Simulation summary

The P(Si)-P(Si) complex in β-silicon nitride (P63/m) (charge -2, C1 symmetry) was studied in PBEsol at r2SCAN's lattice (remark: further local modes may be missing), where its bond length P-N (the shortest at the defect) equals 1.541 Å.